Q: What does GGA-PBE give for ordered Mg0.6Zn0.4O in #166?
A: The a is 3.033 angstrom, the lattice parameter c is 36.98 angstrom, the density is 4.796 g/cc, the mean nearest-neighbour distance is 2.131 angstrom and the average distance from Zn to its 6 nearest neighbors is 2.165 angstrom.

Task: estimate the PET-OMat-S (machine-learned potential) result for Al4SbAs3 in P-43m.
Answer: volume per atom 25.1 Å³/atom

Q: What does PBE+D3(BJ) give for an atomically thin sheet of ZrSe3 in #11 (1 layer)?
A: The VBM depth below vacuum is 5.20 eV.

Task: estimate the GGA-PBE result for CsLiBr2 in P4/nmm.
Answer: computed widest band gap in the vicinity of the Fermi level 4.130 eV and computed ε(lowest unoccupied) − ε(highest occupied) 4.130 eV

Q: What does r²SCAN give for the (010) surface plane of MoTi in #65 (9.2 Å film)?
A: The N(E) within ~0.2 eV of E_F is 0.973 states/eV per atom.

Q: What does GGA-PBE give for WSiC2 in #160 (remark: doubtful: it includes the strain energy of another functional's geometry)?
A: The formation enthalpy is 0.29 eV per atom.

Task: estimate the MACE-MPA-0 (machine-learned potential) result for Ag2Cd2AsPO8 in #38.
Answer: formation enthalpy -1.40 eV per atom

Task: estimate the GGA-PBEsol result for the (110) surface of Heusler FeCo2Ge in Fm-3m (6.0 Å film).
Answer: spin polarisation in the vicinity of the Fermi level -19.78 % and highest spin magnetic moment among all atomic sites 2.865 Bohr magnetons

Experiment gives MgSiO3 (enstatite, Pbca) a density of 3.18 g/cm³.
Task: estimate the r²SCAN result for high-temperature clinoenstatite (MgSiO3).
Answer: a 10.06 angstrom, cell parameter along the b axis 8.700 angstrom, lattice parameter c 5.304 angstrom, density 3.110 g/cc, mean nearest-neighbour distance 1.695 angstrom and conventional unit cell angle β 112.5 deg

Task: estimate the GGA-PBE result for ZnCdSn2O6 in R3.
Answer: m_h* (harmonic average over directions) 2.736 mₑ

Task: estimate the r²SCAN result for the (010) surface plane of ordered In0.25Al0.75As in #8 (6.1 Å film) (remark: doubtful: it includes the strain energy of another functional's geometry).
Answer: surface energy γ 0.74 J m⁻²

Task: estimate the LDA result for the (0001) surface plane of ilmenite-type SnMgO3 in #148 (14.1 Å film).
Answer: surface energy γ 1.22 J m⁻²

Q: What does GGA-PBE give for the (100) surface plane of BiSi2NbO8 in #119 (6.9 Å film)?
A: The E_vac − E_CBM is 4.50 eV.

Q: What does GGA-PBE give for NiCoGeSi in #4?
A: The volume per atom is 11.9 Å³/atom.

Q: What does PET-OMAD-S (machine-learned potential) give for ordered SnWS2Te0.5Se1.5 in #156 (remark: doubtful: it includes the strain energy of another functional's geometry)?
A: The formation energy referenced to the P3m1 phases of SnWS2Se2 and SnWS2Te2 is 23.83 meV/atom.

Task: estimate the GGA-PBE result for CsCl-type AuCs.
Answer: formation enthalpy -0.33 eV per atom

Task: estimate the r²SCAN result for oxygen-site nitrogen (4-fold site) in ordered Mg0.5Cd0.5SnO3 in #146 (16.7% N).
Answer: net spin magnetic moment per cell 1 Bohr magnetons and highest spin magnetic moment among all atomic sites 0.573 Bohr magnetons

Q: What does SCAN give for the (100) surface plane of Cd3S2Se in #44 (8.4 Å film) (remark: doubtful: it includes the strain energy of another functional's geometry)?
A: The surface energy γ is 0.42 J m⁻².

Q: What does GGA-PBE give for PbRu3O8 in C2/m?
A: The N(E) within ~0.4 eV of E_F is 0.586 states/eV per atom.

Q: What does r²SCAN give for ordered Si2.5Ge0.5C2 in #8?
A: The N(E) within ~0.4 eV of E_F is 0.093 states/eV per atom.

Task: estimate the SevenNet-l3i5 (machine-learned potential) result for a neutral Ge interstitial in Sc2Ge2Te5 in P-3m1 (36-atom cell, from the pure elements) (remark: doubtful: it includes the strain energy of another functional's geometry).
Answer: formation enthalpy 0.41 eV

Task: estimate the LDA result for the (111) surface plane of cubic SnMg2 (15.7 Å film).
Answer: VBM depth below vacuum 3.58 eV

Task: estimate the SCAN result for a neutral S-on-Ge antisite (site 3 of 3) in Ge3STe2 in Cm (24-atom cell, from the pure elements) (remark: doubtful: it includes the strain energy of another functional's geometry).
Answer: formation enthalpy 1.11 eV

Q: What does GGA-PBEsol give for ordered NiGe0.5Si0.5 in #4?
A: The shortest nearest-neighbor distance is 2.333 angstrom.

Task: estimate the r²SCAN result for titanium-site tin in ordered Hf1.5Ti0.5N in #9 (1 in 6) (remark: doubtful: it includes the strain energy of another functional's geometry).
Answer: substitution energy E_sub 3.19 eV

Task: estimate the LDA result for TlGaPAs in P3m1.
Answer: computed band gap E_g 0.00 eV

Task: estimate the GGA-PBEsol result for Si substituting for Al in RuNiAl2 in Fm-3m (1 in 16).
Answer: N(E) within ~0.4 eV of E_F 0.398 states/eV per atom

Task: estimate the GGA-PBE result for cubic spinel In2ZnO4.
Answer: electron effective mass m* 0.17 mₑ

Task: estimate the r2SCAN+D3(BJ) result for the neutral lanthanum vacancy in Pu2C3-type La2C3 (40-atom cell).
Answer: N(E) within ~0.4 eV of E_F 0.457 states/eV per atom

Task: estimate the PET-OMat-S+D3(BJ) (machine-learned potential) result for Zr substituting for Hf (4-fold site) in Hf3TiO8 in Fmm2 (1 in 6).
Answer: substitution energy E_sub 0.28 eV

Task: estimate the GGA-PBEsol result for molybdenum-site tantalum in MoO3 in #221 (1 in 8) (remark: doubtful).
Answer: N(E) within ~0.4 eV of E_F 0.228 states/eV per atom

Task: estimate the PET-OMat-S (machine-learned potential) result for the (110) surface of HfPtS2Se2 in Imm2 (15.8 Å film).
Answer: surface energy γ 0.46 J m⁻²